Computed values

The (100) surface plane of BaSrTiHfO6 [I-4] (8.5 Å thick) was studied in PBEsol, where its computed smallest direct gap equals 2.897 eV.
The (001) surface plane of AgAsO2 [C2] (18.9 Å thick) was studied in PBE0@PBE, where its computed smallest direct gap equals 4.544 eV.
As measured, bulk LiTaO3 (R3c) has a smallest direct gap of 4.9 eV (298 K). The (11-20) surface plane of LiNbO3-type LiTaO3 (5.1 Å thick) was studied in rVV10, where its computed smallest direct gap equals 3.818 eV.
Within HSE06@PBE, the (11-20) surface plane of wurtzite Si0.5Ge0.5 (9.9 Å thick hydrogen-passivated film) is found to have a computed smallest direct gap of 2.462 eV.
In experiments on SnS2 (P-3m1), the smallest direct gap is 2.88 eV (CdI2 type (C6), direct transition, optical absorption). Within LDA, 2H-SnS2 [P-3m1] is found to have a computed smallest direct gap of 1.088 eV.
Within SCAN, LiBiSeTe [Pmn2_1] is found to have a computed smallest direct gap of 1.084 eV.
Within PBE, a (10-10) film of InN (about 12 Å thick, with Sc for the outermost In) is found to have a computed smallest direct gap of 0.725 eV.
The (100) surface plane of Cu2CdTiS4 [I-42m] (13.6 Å thick) was studied in r2SCAN, where its computed smallest direct gap equals 0.923 eV.
The (001) surface plane of Mg2ZnO3 [Immm] (4.5 Å thick) was studied in PBE, where its computed smallest direct gap equals 0.416 eV.
The (11-20) surface plane of ordered Mg0.5Cd0.5Te [P3m1] (4.6 Å thick) was studied in PBE, where its computed smallest direct gap equals 2.543 eV.
Within RPBE+D3, LaGaTe3 [P3m1] (remark: doubtful: the gap is so narrow that the bands may be crossed or inverted) is found to have a computed smallest direct gap of 0.134 eV.
Within HSE06, ordered PbS0.75Se0.25 [R-3m] is found to have a computed smallest direct gap of 0.958 eV.